Simulation summary

At the HSE06 with spin-orbit coupling where it matters, over all directions level, FeSi-type RuSi (space group P2_13) shows an electron effective mass of 1.66 m₀.